{"compound": "LaCo5P3", "space_group": "Cmcm", "method": "r2SCAN", "largest local moment [μ_B]": 0.92, "magnetic polarization J [T]": 0.32, "magnitude of the spin polarisation of the Fermi-level density of states [%]": 32, "energy of the lowest non-ferromagnetic order relative to the ferromagnetic state [meV per magnetic atom]": 6}
{"compound": "TiGdNaO₄", "space_group": "Pbcm, #57", "method": "HSE06", "calculated Eg (direct) [eV]": 4.23, "calculated band-gap energy (incl. SOC) [eV]": 4.21}
{"compound": "Th2S3-type Ti2O3", "space_group": "Pnma", "method": "r²SCAN for the defects, against the other code's G0W0 band edges", "p-type pinning energy E_pin(p) − E_VBM(G₀W₀) [eV]": -1.24, "n-type dopability limit EC − EF (EC from one-shot GW) [eV]": -0.97}
{"compound": "RuPS", "space_group": "P2₁/c, #14", "method": "derived from a search for surface states (r²SCAN)", "fraction of the bulk semilocal band gap retained at the surface [%]": 57}
{"compound": "Zn₃NiSr₄", "space_group": "Pmm2, #25", "method": "PBEsol", "shear modulus of elasticity [GPa]": 13, "modulus of elasticity [GPa]": 34}
{"compound": "Ra5Rh14B10", "space_group": "Fmmm", "method": "r2SCAN", "shear modulus of elasticity [GPa]": 80, "modulus of elasticity [GPa]": 206}
{"compound": "Sr2PbO4", "space_group": "Pbam", "system": "neutral O vacancy", "method": "r2SCAN", "vacancy-induced Δμ_tot [μ_B]": 0.00}
{"compound": "niobium hemicarbide (Nb₂C)", "space_group": "Pnma, #62", "system": "(301) face", "method": "r²SCAN+rVV10", "E_vac − EF [eV]": 4.32}
{"compound": "Al₂AuTm (041)", "space_group": "Cmcm, #63", "method": "r2SCAN", "E_vac − EF [eV]": 3.90}
{"compound": "PaSr₃O₆", "space_group": "P2₁/c, #14", "method": "r2SCAN", "density [g/cc]": 5.91, "energy above the lowest-energy combination of other phases [meV atom⁻¹]": 72, "cohesion energy [eV/atom]": 6.05, "total density of states (TDOS) at EF [per eV per atom]": 0.56}
{"compound": "PbSr₄As₄", "space_group": "P-43n, #218", "method": "HSE06", "calculated electronic band gap [eV]": 0.95}
{"compound": "Ti₁₂BePb₇O₃₂", "space_group": "Cm, #8", "method": "HSE06+D3", "calculated band-gap energy (incl. SOC) [eV]": 2.83, "density [g/cc]": 6.16, "energy above the lowest-energy combination of other phases [meV atom⁻¹]": 66}